Simulation summary

According to HSE06, TiO2 in Fd-3m (at 3 GPa) has a computed band-gap energy of 4.78 eV. Experimentally, TiO2 (anatase, I41/amd) at ambient pressure has a band gap of 3.29 eV.
According to HSE06, 3C-SiC in F-43m has a computed band-gap energy of 2.25 eV. Experimentally, it has a band gap of 2.2 eV (β (cubic, diamond-type)).
According to PET-OMat-S (machine-learned potential), tetragonal YAgCs$_2$Br$_6$ in P4/mmm has a polycrystalline shear modulus in the Voigt-Reuss-Hill approximation of 6.32 GPa, a Hill Young's modulus E$_H$ of 16.43 GPa, an elastic stiffness coefficient c$_{11}$ of 44.41 GPa, an elastic stiffness coefficient c$_{12}$ of 10.71 GPa, an elastic stiffness coefficient c$_{13}$ of 6.57 GPa and an elastic stiffness coefficient c$_{33}$ of 12.12 GPa.
At the r2SCAN level, cubic BiFeSrPbO$_6$ in F$\bar{4}$3m (remark: not the ground state) shows a largest atomic spin magnetic moment of 4.015 μB.
At the PBEsol level, monoclinic Bi2FeAlO6 in C2/m shows an a of 5.473 Å, a cell length b of 5.307 Å, a lattice constant c of 7.599 Å, a ρ of 8.981 g/cc, an average nearest-neighbor distance of 1.967 Å and a β (conventional cell) of 90.34 °.
At the PBEsol level, monoclinic Sn$_3$Ge in C2/c (-1.2% biaxial strain in the (001) plane) shows an a of 6.162 Å, a cell length b of 15.82 Å, a lattice constant c of 4.287 Å, a ρ of 7.272 g/cc, an average nearest-neighbor distance of 2.853 Å and a minimum distance from Ge to its nearest neighbors of 2.685 Å.
According to PBEsol, Ge2SiN4 in Cc (-4.5% biaxial strain in the (010) plane) has an electron band mass of 0.34 m_0.
At the WC level, trigonal AlBN$_2$ in P3m1 (-1.2% biaxial strain in the (0001) plane) shows a strain energy of 4.313 meV atom⁻¹ and a ⟨σ$_∥$⟩ (tension positive) of -7.020 GPa.
At the PBEsol level, cubic NiSrBaSbO$_6$ in F$\bar{4}$3m (on the lattice of BaSrNiBiO6) (remark: doubtful) shows a D(E) averaged from about 0.2 eV below to about 0.2 eV above E$_F$ of 0.263 states/eV per atom.
At the PBEsol level, TiAl3 in Pm-3m (on the lattice of HfAl3) shows a D(E) averaged from about 0.2 eV below to about 0.2 eV above E$_F$ of 0.629 states/eV per atom, a polycrystalline shear modulus in the Voigt-Reuss-Hill approximation of 55.08 GPa, a Hill Young's modulus E$_H$ of 134.2 GPa, an elastic stiffness coefficient c$_{11}$ of 146.4 GPa, an elastic stiffness coefficient c$_{12}$ of 45.66 GPa and an elastic stiffness coefficient c$_{44}$ of 58.46 GPa. In the lab, unstrained TiAl3 (tI8, I4/mmm) shows a shear modulus of 93 GPa (polycrystal, average of single-crystal constants) and a Young's modulus of 215.7 GPa (polycrystal, average of single-crystal constants).
According to rVV10, trigonal Mo$_2$S$_3$Te in P3m1 has a formation energy per atom of -0.72 eV per atom.
According to MACE-MPA-0 (machine-learned potential), c-Hf$_3$N$_4$ (remark: without LO-TO splitting) has a top zone-centre optical mode of 643 cm⁻¹.
At the PBE+U level, NiSn2O5 in Cmcm shows an atomic volume of 13.4 Å³/atom.
According to PBEsol, rhombohedral AlInMgO$_4$ in R3m has an atomic volume of 11.4 Å³/atom.
At the MACE-MPA-0 (machine-learned potential) level, YIn3N4 in Cmmm shows an atomic volume of 13.5 Å³/atom.
According to PBEsol, PtCu in P4/mmm (at 3 GPa) has a change in cell volume of -1.286 %.
According to SevenNet-l3i5 (machine-learned potential), rock-salt LaTe (remark: without LO-TO splitting) has a top zone-centre optical mode of 117 cm⁻¹.
According to PBEsol, cubic Ga$_6$La in Pm$\bar{3}$m has a formation energy per atom of 0.28 eV per atom.
At the PBE+U level, orthorhombic MnMgBO$_4$ in Ccc2 shows a formation energy per atom of -2.56 eV per atom.
At the PBE level, W7Mo in C2/m (-0.8% uniaxial strain along [010]) shows a longest center-to-vertex distance in the W coordination polyhedron of 2.763 Å and a strain averaged over the two transverse directions of 0.241 %.
According to PBE, trigonal NiPtCo in P3m1 has a D(E) averaged from about 0.2 eV below to about 0.2 eV above E$_F$ of 1.143 states/eV per atom, a mean magnitude of the group velocity on the Fermi surface of 3.341 10⁵ m/s, a spin polarization around the Fermi energy of -69.96 % and a largest atomic spin magnetic moment of 1.893 μB.
According to PW91, monoclinic VGaTe$_4$ in P2/m (-0.5% uniaxial strain along [001]) has a net magnetization of 0.00 μ_B/atom.
At the PBE level, matlockite PbFCl (-1.5% biaxial strain in the (001) plane) (remark: doubtful) shows a m$_h$* (harmonic average over directions) of 0.966 m_0.
At the PET-OMat-S (machine-learned potential) level, monoclinic Sn$_3$Ge$_4$Se$_7$ in C2/m shows a polycrystalline shear modulus in the Voigt-Reuss-Hill approximation of 28.79 GPa, a Hill Young's modulus E$_H$ of 70.73 GPa, a Poisson's ratio (Hill) of 0.228, a v$_L$ (polycrystal) of 3.787 km/s, a v$_t$ (polycrystal) of 2.247 km/s and a Debye temperature (elastic) of 253.6 K.